When IrTi₃ (Cccm) (spin-restricted) is calculated with DFT (PBE), the G is 21 GPa and the elastic modulus (E) is 59 GPa. We ran r2SCAN meta-GGA on EuMg2SbO6 (R3) and found that its formation energy is -2.54 eV atom⁻¹.